{"compound": "trigonal Pd2AuCuSn4", "space_group": "P-3m1", "method": "PBEsol", "remark": "without LO-TO splitting", "highest phonon wavenumber at q = 0 (without LO–TO splitting) [cm^-1]": 221}
{"compound": "tetragonal ordered Sr0.8Ca0.2S", "space_group": "I4/mmm", "method": "PET-OMat-S (machine-learned potential)", "remark": "without LO-TO splitting", "highest phonon wavenumber at q = 0 (without LO–TO splitting) [cm^-1]": 282}
{"compound": "TiPt2Al", "space_group": "P4/mmm", "system": "-3% biaxial strain in the (001) plane, other dimensions held", "method": "rev-vdW-DF2", "remark": "without LO-TO splitting", "highest phonon wavenumber at q = 0 (without LO–TO splitting) [cm^-1]": 382}
{"compound": "Ta7V", "space_group": "R-3m", "method": "SevenNet-l3i5 (machine-learned potential)", "remark": "without LO-TO splitting", "highest phonon wavenumber at q = 0 (without LO–TO splitting) [cm^-1]": 164}
{"compound": "rhombohedral BaNiSe2O8", "space_group": "R-3", "method": "SevenNet-0 (machine-learned potential)", "remark": "without LO-TO splitting", "highest phonon wavenumber at q = 0 (without LO–TO splitting) [cm^-1]": 865}
{"compound": "orthorhombic FeCo2PtNi4", "space_group": "Pmmm", "method": "EAM (force field)", "remark": "without LO-TO splitting", "highest phonon wavenumber at q = 0 (without LO–TO splitting) [cm^-1]": 307}
{"compound": "Ba2AlSbO6", "space_group": "Fm-3m", "method": "PBEsol", "remark": "without LO-TO splitting", "highest phonon wavenumber at q = 0 (without LO–TO splitting) [cm^-1]": 722}
{"compound": "monoclinic C2H16Ga9N", "space_group": "P21", "method": "rVV10", "remark": "without LO-TO splitting", "highest phonon wavenumber at q = 0 (without LO–TO splitting) [cm^-1]": 3010}
{"compound": "tetragonal ZrCrAl6", "space_group": "P4/mmm", "method": "PET-OMat-S (machine-learned potential)", "remark": "without LO-TO splitting", "highest phonon wavenumber at q = 0 (without LO–TO splitting) [cm^-1]": 360}
{"compound": "tetragonal ordered Fe3Sn0.5Ge0.5", "space_group": "P4/mmm", "method": "MACE-MPA-0 (machine-learned potential)", "remark": "without LO-TO splitting", "highest phonon wavenumber at q = 0 (without LO–TO splitting) [cm^-1]": 237}
{"compound": "monoclinic PbMg5Se6", "space_group": "C2/m", "method": "PBEsol", "remark": "without LO-TO splitting", "highest phonon wavenumber at q = 0 (without LO–TO splitting) [cm^-1]": 289}
{"compound": "tetragonal V2CoNi3", "space_group": "P4/mmm", "method": "PBEsol", "remark": "without LO-TO splitting", "highest phonon wavenumber at q = 0 (without LO–TO splitting) [cm^-1]": 284}
{"compound": "rhombohedral MgSc2ZrO6", "space_group": "R3", "method": "MACE-MPA-0 (machine-learned potential)", "remark": "without LO-TO splitting", "highest phonon wavenumber at q = 0 (without LO–TO splitting) [cm^-1]": 632}
{"compound": "rhombohedral CoNi2Ge4", "space_group": "R-3m", "method": "PET-OMat-S (machine-learned potential)", "remark": "without LO-TO splitting", "highest phonon wavenumber at q = 0 (without LO–TO splitting) [cm^-1]": 278}
{"compound": "rhombohedral Li3VSSe3", "space_group": "R3m", "method": "PBEsol", "remark": "without LO-TO splitting", "highest phonon wavenumber at q = 0 (without LO–TO splitting) [cm^-1]": 502}
{"compound": "Ta2AgCo3Ni2", "space_group": "Cmmm", "method": "MACE-MPA-0 (machine-learned potential)", "remark": "without LO-TO splitting", "highest phonon wavenumber at q = 0 (without LO–TO splitting) [cm^-1]": 269}
{"compound": "triclinic silver tetrachlorogallate", "space_group": "P-1", "method": "SevenNet-0+D3(BJ) (machine-learned potential)", "remark": "without LO-TO splitting", "highest phonon wavenumber at q = 0 (without LO–TO splitting) [cm^-1]": 350}
{"compound": "orthorhombic C5H7I2N5", "space_group": "Pnma", "method": "rVV10", "remark": "without LO-TO splitting", "highest phonon wavenumber at q = 0 (without LO–TO splitting) [cm^-1]": 3340}
{"compound": "Y3Mn3Zn2N2", "space_group": "R-3m", "method": "PET-OMat-S (machine-learned potential)", "remark": "without LO-TO splitting", "highest phonon wavenumber at q = 0 (without LO–TO splitting) [cm^-1]": 483}
{"compound": "C4H5PO4S", "space_group": "P-1", "method": "r²SCAN+rVV10", "remark": "without LO-TO splitting", "highest phonon wavenumber at q = 0 (without LO–TO splitting) [cm^-1]": 3167}
{"compound": "Nb3Si5C8", "space_group": "P3m1", "method": "SevenNet-l3i5 (machine-learned potential)", "remark": "without LO-TO splitting", "highest phonon wavenumber at q = 0 (without LO–TO splitting) [cm^-1]": 805}
{"compound": "TiZnIn", "space_group": "P63/mmc", "method": "HSE12s", "remark": "without LO-TO splitting", "highest phonon wavenumber at q = 0 (without LO–TO splitting) [cm^-1]": 220}
{"compound": "Mo4Au", "space_group": "Fmmm", "method": "PET-OMat-S (machine-learned potential)", "remark": "without LO-TO splitting", "highest phonon wavenumber at q = 0 (without LO–TO splitting) [cm^-1]": 243}
{"compound": "tetragonal Rh2Ni3", "space_group": "I4/mmm", "method": "PBEsol", "remark": "without LO-TO splitting", "highest phonon wavenumber at q = 0 (without LO–TO splitting) [cm^-1]": 272}
{"compound": "KLiVF6", "space_group": "P312", "method": "CHGNet 0.3.0 (machine-learned potential)", "remark": "without LO-TO splitting", "highest phonon wavenumber at q = 0 (without LO–TO splitting) [cm^-1]": 573}
{"compound": "tetragonal CdTiGa2", "space_group": "P4/mmm", "method": "WC", "remark": "without LO-TO splitting", "highest phonon wavenumber at q = 0 (without LO–TO splitting) [cm^-1]": 239}
{"compound": "monoclinic C34H28N4", "space_group": "C2/m", "system": "at p = 6 GPa", "method": "rVV10", "remark": "without LO-TO splitting", "highest phonon wavenumber at q = 0 (without LO–TO splitting) [cm^-1]": 3225}
{"compound": "hexagonal Zr4TlCdC2", "space_group": "P-6m2", "method": "PET-MAD-S 1.6 (machine-learned potential)", "remark": "without LO-TO splitting", "highest phonon wavenumber at q = 0 (without LO–TO splitting) [cm^-1]": 535}
{"compound": "tetragonal ordered Hf0.75Zr0.25Fe", "space_group": "P4/mmm", "method": "PET-OMat-S (machine-learned potential)", "remark": "without LO-TO splitting", "highest phonon wavenumber at q = 0 (without LO–TO splitting) [cm^-1]": 251}
{"compound": "tetragonal Ba2IrHgN", "space_group": "P4/mmm", "method": "MACE-MPA-0 (machine-learned potential)", "remark": "without LO-TO splitting", "highest phonon wavenumber at q = 0 (without LO–TO splitting) [cm^-1]": 436}
{"compound": "C18H14O2S2", "space_group": "P-1", "system": "at 2 GPa", "method": "rVV10", "remark": "without LO-TO splitting", "highest phonon wavenumber at q = 0 (without LO–TO splitting) [cm^-1]": 3144}
{"compound": "Au2CuSn4", "space_group": "R-3m", "method": "PET-OMAD-S (machine-learned potential)", "remark": "without LO-TO splitting", "highest phonon wavenumber at q = 0 (without LO–TO splitting) [cm^-1]": 205}